Task: estimate the MACE-MPA-0+D3(BJ) (machine-learned potential) result for AlLuN$_4$O$_2$Ta$_2$ [Fmm2].
Answer: minimum optical phonon frequency ω$_{min}$ at the Γ point (imaginary modes negative) -291.9 cm^-1

Task: estimate the PET-MAD-S 1.6 (machine-learned potential) result for Ag$_8$HfZr [C2/m].
Answer: minimum optical phonon frequency ω$_{min}$ at the Γ point (imaginary modes negative) 61.48 cm^-1